Crystal & System & Method & Remark & avg. ICOHP (Si–N back bonds, intact), before modification, surface Si binding 1 added F [eV] & avg. ICOHP (Si–N back bonds, intact), after modification, surface Si bound to 1 added F [eV] \\
\hline
β-Si₃N₄(0001) (6.0 OH/nm², 6.0 NH/nm²) after uptake of 0.7 HF/nm² & 1.50 nm² supercell & r2SCAN+rVV10 & from a provisional projection; the starting surface has a lower form & -8.18 & -8.38 \\